At the r2SCAN level, a (0001) slab of Mg₈CuAs₆ (magnesium copper arsenide) (P31m) (remark: perhaps lowered by a distortion) shows a surface energy of 0.7 J m-2.

At the r2SCAN level, a (101̄0) slab of Li₂Fe₂Os₂O₉ (lithium iron osmium oxide) (P3̄c1) shows a surface energy of 1.0 J m-2.

At the r²SCAN+rVV10 level, a (100) slab of hauerite (MnS₂) shows a surface energy of 0.6 J m-2.

At the r2SCAN level, a (011̄1) slab of CaBe₂As₂ (calcium beryllium arsenide) (P3̄m1) shows a surface energy of 0.5 J m-2.

At the r²SCAN+rVV10 level, a (001) slab of CsEu₂F₇ (cesium europium fluoride) (C2/m) shows a surface energy of 0.5 J m-2.

According to r2SCAN, a (010)-oriented Zn₂NCl surface (Pna2₁) has a surface energy of 0.8 J m-2.

According to r2SCAN, a (101)-oriented RbK₂LiGe₃Si surface (Pnma) (remark: may be polar) has a surface energy of 0.3 J m-2.

At the r2SCAN level, a (121̄) slab of Cu₄Ti₃O₈ (copper titanium oxide) (P2/m) shows a surface energy of 0.4 J m-2.

According to r2SCAN, a (031) slab of Ba₂LaF₇ (barium lanthanum fluoride) (Immm) has a surface energy of 0.4 J m-2.

According to r2SCAN, a (112̄2) slab of Li₂Fe₂Ru₂O₉ (lithium iron ruthenium oxide) (P3̄c1) has a surface energy of 1.2 J m-2.

At the r2SCAN level, a (0001) slab of Nb₁₅Al₃Sn₂ intermetallic (R32) shows a surface energy of 1.9 J m-2.

According to r2SCAN, the (221) surface of Fe13Si2 (P-1) has a surface energy of 2.4 J m-2.

At the r2SCAN level, a (101̄2) slab of NbMn₂AlC₂ (niobium manganese aluminum carbide) (P6₃/mmc) shows a surface energy of 1.7 J m-2.

According to r2SCAN, the (01-11) surface of CaMnBeAs2 (P3m1) has a surface energy of 0.5 J m-2.

At the r2SCAN level, the (001) surface of La3Co2Pd18Si6 (Immm) shows a surface energy of 1.6 J m-2.

According to r2SCAN, the (001) surface of WMn4SiB2 (I4/mcm) has a surface energy of 2.1 J m-2.

At the r2SCAN level, the (101) surface of Na3HgBiO (Cmcm) (remark: perhaps lowered by a distortion) shows a surface energy of 0.3 J m-2.

At the r2SCAN level, a (001) slab of CoNiGaAs (cobalt nickel gallium arsenide) (Pmn2₁) shows a surface energy of 1.6 J m-2.

At the r2SCAN level, a (101̄0)-oriented hexagonal Cr₅Si₃ surface (P6₃/mcm) shows a surface energy of 2.4 J m-2.

At the r2SCAN level, a (110) slab of CaMn₄Fe₃O₁₂ (calcium manganese iron oxide) (Im3̄) shows a surface energy of 1.1 J m-2.

At the r2SCAN level, the (001) surface of K2Na2VMo3O12 (P4mm) shows a surface energy of 1.0 J m-2.

According to r2SCAN, a (210) slab of Ta₂ReSi (tantalum rhenium silicide) (P4₂/nbc) has a surface energy of 2.7 J m-2.

According to r2SCAN, a (100) slab of FeTaO₄ (iron tantalum oxide) (Pmc2₁) (remark: perhaps lowered by a distortion) has a surface energy of 1.1 J m-2.

At the r2SCAN level, a (011̄8) slab of W₂Re₁₀C₇ (tungsten rhenium carbide) (R3̄m) shows a surface energy of 3.8 J m-2.

According to r2SCAN, a (107) slab of Fe₂Al₂Ge (iron aluminum germanide) (I4/mmm) has a surface energy of 1.4 J m-2.

According to r2SCAN, a (105) slab of TaAs (tantalum arsenide) (I4₁md) has a surface energy of 2.1 J m-2.

According to r2SCAN, a (111) slab of MnN (manganese nitride) (F4̄3m) has a surface energy of 1.2 J m-2.

According to r2SCAN, a (100) slab of Mn₃Pd intermetallic (Pmmn) has a surface energy of 1.7 J m-2.

At the r2SCAN level, a (001) slab of FeCoSi (iron cobalt silicide) (C2/m) shows a surface energy of 2.3 J m-2.

At the r2SCAN level, a (201)-oriented orthorhombic CaNbO₃ surface (remark: perhaps lowered by a distortion) shows a surface energy of 1.3 J m-2.

At the r2SCAN level, a (041) slab of Mn₃B₂ (manganese boride) (Cmmm) shows a surface energy of 2.3 J m-2.

According to r2SCAN, a (0001) slab of NaCuMnSe₂ (sodium copper manganese selenide) (P3m1) (remark: may be polar) has a surface energy of 0.5 J m-2.